Computed values

Compound  System  Functional  Remark  Result
missing Si atom close to the Al2O3/Si(001) heterointerface  8.6 Å into the Si from interface 2, the lower (001) face of Si against Al2O3, at a site bonded to 4 Si  HISS  one site in one model; a broken-symmetry spin state; the same calculation in HSE06 missed its lab check  ε(+1/0) − E_VBM, Si 0.30 eV; ε(0/-1) − E_VBM, Si 1.05 eV
the reaction Cu(hfac)2* + H* → Cu(hfac)* + Hhfac* on Cu(111)  Hhfac: hexafluoroacetylacetone (enol), hfac: hexafluoroacetylacetonate  harmonic transition-state theory on RPBE//rev-vdW-DF2  a lower path, on which other bonds change too, may exist; a lower minimum lies just before the saddle; only an estimate, as no saddle converged  log10 k_fwd (s⁻¹ per site, unit coverages) at 200 °C -3.9; log10 k_fwd (s⁻¹ per site, unit coverages) at 300 °C -0.9; log10 k_fwd (s⁻¹ per site, unit coverages) at 400 °C 1.2
vapor-phase conversion of RuOF4 and Al(C2H5)3 into RuO(C2H5)F3 and Al(C2H5)2F by exchange of ligands  -  transition-state theory with Eckart tunneling on ωB97M-V//ωB97X-D3(BJ) (ωB97X-V for some structures)  not checked against measurements; overstated, as the saddle lies below the reactants  decadic logarithm of the reaction rate constant in cm³ per molecule per second at 100 °C in the high-pressure limit -11.2; decadic logarithm of the reaction rate constant in cm³ per molecule per second at 200 °C in the high-pressure limit -12.0; decadic logarithm of the reaction rate constant in cm³ per molecule per second at 300 °C in the high-pressure limit -12.5; decadic logarithm of the reaction rate constant in cm³ per molecule per second at 400 °C in the high-pressure limit -12.9
hydroxylated m-ZrO2 ((-111)) with surface densities of 2.3 terminal OH, 2.3 bridging OH and 2.3 H2O per nm²  reaction O-H* + ZnEt2 → O-ZnEt* + C2H6 (first ligand exchange), 1.33 nm² cell  r2SCAN+rVV10  other bonds change too  Bader charge on the reacting H atom in the transition state 0.47 e; Bader charge on the reacting Zn atom in the transition state 1.08 e; Bader charge on the reacting C atom in the transition state -0.40 e